DFT results

compound	symmetry	theory	cell volume per atom [Å³/atom]
KZrS₂F	P2₁/m	r2SCAN	23